| Compound | Symmetry | Case | Method | Remark | Result |
|---|---|---|---|---|---|
| NH₄⁺-assisted cleavage by F⁻ of the Si–Ge bond in a SiH₂(GeH₃)-GeH₃ cluster representing SiGe in water | - | extra explicit H2O: 3, etchant: 1 mol/L, preassociated, pathway: direct, no adduct | ωB97M-V/C-PCM//B3LYP-D4 | this method missed its lab check; no saddle was found, so a constrained structure stands in for it | G(TS1) − G(separated reactants) for Si-F formation and Si-Ge cleavage at 25 °C 99.3 kJ/mol; ΔG_TS2 relative to the free reactants (Si-O bond forming, T = 25 °C) 75.0 kJ/mol |
| beta-Ga2O3 | C2/m | Sb migration by the interstitial mechanism, path: the lowest for long-range travel along one line, charge +3 | r2SCAN meta-GGA | a rival form or path lies close; it may have changed its form; not checked against measurements | diffusion barrier at -2% equibiaxial strain in the (001) plane 1.465 eV |